Simulation summary

Task: estimate the r2SCAN molecular dynamics result for the recoil ejection of F from the surface of fluorinated monoclinic HfO2(001), with 7.6 bridging F per nm² (outermost F atom with 2 F-Hf bonds to the surface, 8.735 eV recoil along the outward surface normal, 1.06 nm² cell, 0 K, single trajectory) (remark: the fragment may still share charge with the slab where its flight was stopped).
Answer: magnetic moment within the F's atomic spheres (at 5.84 fs) 0.00 μB, magnetic moment within the F's atomic spheres (at 12.28 fs) 0.00 μB, magnetic moment within the F's atomic spheres (at 18.36 fs) 0.00 μB, magnetic moment within the F's atomic spheres (at 26.66 fs) 0.00 μB, magnetic moment within the F's atomic spheres (at 36.08 fs) 0.00 μB and magnetic moment within the F's atomic spheres (at 44.72 fs) 0.29 μB

Task: estimate the r2SCAN molecular dynamics result for the recoil ejection of F from the surface of pristine W(110) after an uptake of 3.5 F atoms nm⁻² (outermost F atom with 2 F-W bonds to the surface, 5.498 eV recoil along the outward surface normal, 0.85 nm² cell, 0 K, single trajectory).
Answer: magnetic moment within the F's atomic spheres (at 7.44 fs) 0.00 μB, magnetic moment within the F's atomic spheres (at 16.12 fs) 0.00 μB, magnetic moment within the F's atomic spheres (at 24.89 fs) 0.00 μB, magnetic moment within the F's atomic spheres (at 37.8 fs) 0.00 μB, magnetic moment within the F's atomic spheres (at 53.1 fs) 0.44 μB and magnetic moment within the F's atomic spheres (at 67.26 fs) 0.50 μB